| compound | space group | functional | r2SCAN Eg w/ SOC [eV] | measured |
|---|---|---|---|---|
| Cs₅PaS₅ | C2 | r2SCAN + SOC | 1.97 | - |
| germanous oxide (GeO) | Imm2 | r2SCAN + SOC | 2.60 | - |
| Ba₆PtO₅ | C2/m | r2SCAN + SOC | 2.44 | - |
| Ti₄OTe₉I₄ | C2/c | r2SCAN + SOC | 0.49 | - |
| Mg2GeO4 | Fd-3m | r2SCAN + SOC | 4.11 | Mg2GeO4 (spinel, Fd-3m): optical gap 5.1 eV (film, spectroscopic ellipsometry) |
| rubidium carnallite (RbMgCl₃·6H₂O) | - | r2SCAN + SOC | 5.83 | - |
| CsBiPdF₆ | Cm | r2SCAN + SOC | 1.62 | - |
| Ag2AsCl5 | P1 | r2SCAN + SOC | 2.06 | - |
| C₁₂H₁₅ClFN | P2₁ | r2SCAN + SOC | 4.31 | - |
| BiPoI | P3m1 | r2SCAN + SOC | 0.00 | - |
| La₃NbO₄S₃ | Pna2₁ | r2SCAN + SOC | 2.80 | - |
| Hf3Ni4Bi2Sb2 | I-42m | r2SCAN + SOC | 0.50 | - |
| Li₄HP₅O₁₅ | P1̄ | r2SCAN + SOC | 6.77 | - |
| BaGePoO₆ | P6̄c2 | r2SCAN + SOC | 2.06 | - |
| Li₃AuO₂ | P4₂/mnm | r2SCAN + SOC | 2.84 | - |
| Cd2ZrF8·6H2O | C2/c | r2SCAN + SOC | 5.35 | - |
| SrLaSbTe | R3m | r2SCAN + SOC | 0.59 | - |
| tristrontium dinitride (Sr₃N₂) | C2/m | r2SCAN + SOC | 1.14 | - |
| CsMgAlH₆ | Imma | r2SCAN + SOC | 4.14 | - |
| C₄H₁₀Al₃FNO₁₃P₃ | P1̄ | r2SCAN + SOC | 5.64 | - |
| Na₃Sr₂PaO₆ | C2/m | r2SCAN + SOC | 3.60 | - |